DFT results

| Compound | Space group | System | Functional | Computed band gap [eV] |
|---|---|---|---|---|
| bismuth orthoborate (BiBO₃) | P2₁/c, #14 | (001) facet, 7.9 Å thick film | DFT-PBEsol | 3.2 |
| Pb4CdTe5 | - | (100) film, about 8 Å thick ({322} on the underlying cubic axes), with Se for the outermost Te | hybrid DFT (HSE06) | 0.9 |
| tantalum tungsten arsenide TaWAs₂ | Pmn2₁, #31 | - | DFT-PBEsol | 0.0 |
| PtPdTe₂Se₂ | P2₁/c, #14 | - | DFT-PBEsol | 0.0 |
| gallium aluminum telluride GaAlTe₃ | Cc, #9 | - | hybrid DFT (HSE06) | 1.4 |
| Mg₂La₃In intermetallic | P4/mmm, #123 | - | hybrid DFT (HSE06) | 0.0 |
| LaAuGa₂ intermetallic | Cmcm, #63 | - | HSEsol+SOC | 0.0 |
| CaAgBi | P63mc | (10-10) surface, 8.3 Å film | BEEF-vdW | 0.0 |
| Fe6Co5Ni | - | (10-10) film, about 10 Å thick ({211} on the underlying cubic axes), with Ru for the outermost Fe | hybrid DFT (HSE06) | 0.0 |
| ZrTi2Ni9 | R-3m | (0001) surface, 18.7 Å film | r2SCAN+SOC | 0.0 |
| BaZnS2 | P42/m | - | hybrid DFT (HSE06) | 3.4 |
| W₂Pt₄Ni₃ intermetallic | C2/m, #12 | - | hybrid DFT (HSE06) | 0.0 |